Calculated properties

Compound  Space group  System  Theory  Remark  ΔE_f [eV]
HfW3N2  P4mm  neutral vacant W site (site 3 of 3), supercell size: 24 atoms, reference: pure elements  BLYP  doubtful: it includes the strain energy of another functional's geometry  -0.98
CuGa4AlO8  F-43m  neutral Al-on-Ga antisite defect, supercell size: 28 atoms, reference: pure elements  r²SCAN+D4  -  -2.98
Al4N2PAs  R3m  neutral P-on-As antisite defect, supercell size: 32 atoms, reference: pure elements  SevenNet-0 (machine-learned potential)  -  -0.66
Mg3Pt2Au  P4/mmm  neutral Au vacancy, 54-atom cell, from the pure elements  rMS-RPBEl  doubtful: it includes the strain energy of another functional's geometry  1.11
W3Ti5Si8  Pmm2  neutral vacant Si site (site 2 of 4), supercell size: 32 atoms, reference: pure elements  HSE06  doubtful: it includes the strain energy of another functional's geometry  2.56
MgLaAu4Zn2  R-3m  neutral vacant La site, supercell size: 32 atoms, reference: pure elements  PBEsol  -  4.31
WMo3P6As2  Cm  neutral W-on-As antisite defect (next to 3 Mo and 1 P), supercell size: 36 atoms, reference: pure elements  HSE06  doubtful: it includes the strain energy of another functional's geometry  3.93
KCuS  P63/mmc  neutral K vacancy, 24-atom cell, from the pure elements  r²SCAN  -  1.74
ScZnCrO4  Imma  neutral Zn-on-Cr antisite defect, supercell size: 28 atoms, reference: pure elements  HSE06  doubtful: it includes the strain energy of another functional's geometry  3.85
FeNiAs  P31m  neutral As vacancy (next to 6 Fe and 3 Ni), 27-atom cell, from the pure elements  PBEsol  not the ground state  2.07
Fe2ZnAl  I4/mmm  neutral Fe-on-Al antisite defect, supercell size: 36 atoms, reference: pure elements  PET-OMat-S (machine-learned potential)  -  0.66
AgAl2Te4  P-42m  neutral vacant Ag site, supercell size: 28 atoms, reference: pure elements  r²SCAN+SOC  doubtful: it includes the strain energy of another functional's geometry  -0.19